Within r2SCAN+rVV10, trigonal Br9Ge2HgRb3 [P-3m1] is found to have an average atomic basin volume of rubidium from Bader analysis of 31.7 Å³, an average atomic basin volume of mercury from Bader analysis of 20.6 Å³, an average atomic basin volume of germanium from Bader analysis of 16.2 Å³ and an average atomic basin volume of bromine from Bader analysis of 38.3 Å³. RbLiBrCl [Cmcm] was studied in r2SCAN+rVV10, where its average atomic basin volume of rubidium from Bader analysis equals 27.7 Å³, its average atomic basin volume of lithium from Bader analysis equals 3.7 Å³, its average atomic basin volume of bromine from Bader analysis equals 46.1 Å³ and its average atomic basin volume of chlorine from Bader analysis equals 34.7 Å³.